First-principles data

## orthorhombic AlInScY₂N₅ (Imm2)
r²SCAN results
E_form: -1.37 eV/atom

## monoclinic Nb₆C₅
PBE results
E_form: -0.68 eV/atom

## triclinic ZrHf₃O₈ (P1)
r²SCAN results
remark: doubtful: it includes the strain energy of another functional's geometry
E_form: -3.90 eV/atom

## rhombohedral antimony selenide, isolated sheet, 1 layer thick
SevenNet-l3i5+D3(BJ) (machine-learned potential) results
E_form: -0.21 eV/atom

## monoclinic Sb₄Se₃S₃ (P2/m)
optB88-vdW results
E_form: -0.36 eV/atom

## rhombohedral Ti₂CN (R3̄m)
PET-OMAD-S (machine-learned potential) results
E_form: -1.50 eV/atom

## tetragonal AlNaGe (P4/nmm)
RPBE results
remark: doubtful: it includes the strain energy of another functional's geometry
E_form: -0.19 eV/atom

## TaNbC2 (C2/m)
PET-OMAD-S (machine-learned potential) results
E_form: -0.66 eV/atom

## gamma-Fe2SiO4 (Fd-3m)
LDA results
E_form: -1.97 eV/atom
measured: formation enthalpy = -2.18 eV/atom (spinel)

## orthorhombic Ti₂Pb₂O₅S (Amm2)
SevenNet-0 (machine-learned potential) results
E_form: -2.13 eV/atom

## orthorhombic NiCoB₂ (Pmn2₁)
PET-OMat-S (machine-learned potential) results
E_form: -0.31 eV/atom

## 2H-vanadium ditelluride, isolated sheet, 1 layer thick
PET-OMat-S (machine-learned potential) results
remark: doubtful: it includes the strain energy of another functional's geometry
E_form: -0.31 eV/atom